Computed values

* CuGaNiPt [P4/nmm]: MACE-MPA-0 (machine-learned potential) energy of formation -0.28 eV per atom
* In3N6Sc2Y [P3m1]: N12 mean electron mass 0.52 electron masses
* C4H10N4S2 [P-1], at 4 GPa: r2SCAN+D3(BJ) (remark: doubtful: the cell isn't fully relaxed) hole mass (harmonic mean over directions) 1.923 m_e
* AlCr2O6Sc [R3]: CHGNet 0.3.0 (machine-learned potential) (remark: without LO-TO splitting) top optical phonon 625 cm⁻¹
* LaO4SrV [Cmcm]: HISS largest spin moment on one atom 1.595 μB
* In4IrPt3Sr2 [P-4m2], at 6 GPa: mBEEF (remark: doubtful) density of states within about 0.2 eV of the Fermi level 0.467 states/eV per atom
* MoPt7 [P-6m2]: r2SCAN meta-GGA bulk modulus 277 GPa
* Ru6Cu2IrCo6 [Cm], +1.6% uniaxial strain along [001]: PET-OMat-S (machine-learned potential) (remark: not the ground state) volume 12.7 Å³ per atom
* Fe2Pd [P-3m1]: DFT (PBEsol) calculated band gap 0.00 eV
* K2O6TiZr [Cm], -0.8% uniaxial strain along [100]: r2SCAN+rVV10 volume 13.2 Å³ per atom
* O2Pr2S [P-3m1], +1.5% biaxial strain in the (11-20) plane, other dimensions held: SevenNet-l3i5 (machine-learned potential) energy relative to the unstrained cell 6.067 meV/atom, mean in-plane stress, positive in tension 3.260 GPa
* Ca2SSb2Sr2 [I4/mmm]: DFT (PBEsol) volume 32.0 Å³ per atom
* Mg4TiSnO8 [P-1], -0.5% biaxial strain in the (001) plane: PET-OMat-S (machine-learned potential) volume 12.5 Å³ per atom
* ordered Si0.5Sn0.25Ge0.25 [C2/m]: r2SCAN meta-GGA (remark: doubtful: a label or description may not fit the structure that was computed) energy of formation 0.75 eV per atom
* ordered Cd0.25Hg0.75S [P-43m], -3% biaxial strain in the (110) plane: Stillinger-Weber (force field) volume 24.2 Å³ per atom
* Y10CdAg [Cmmm]: r2SCAN meta-GGA density 5.011 g/cm³, mean distance to the nearest neighbour 3.380 Å